Compound & Theory & Oxygen coverage [ML] \\
\hline
oxygen on W(110), after 2 L of O2 at 600 K & kinetic Monte Carlo on the mean of r2SCAN and BEEF-vdW & 0.15 \\